Computed values

compound	space group	system	theory	remark	result
CN6O	Pnma	+0.75% (001) biaxial strain	r2SCAN+D3(BJ)	doubtful: the pseudopotential, basis or grid may have caused an error	elastic strain energy -0.267 meV/atom; direction-averaged in-plane stress σ_ip (positive for tension) 0.217 GPa
Cd2AuZn3	R-3m	(0001)-plane biaxial strain: +2%, cell clamped out of plane	DFT-PBEsol	doubtful	elastic strain energy 6.573 meV/atom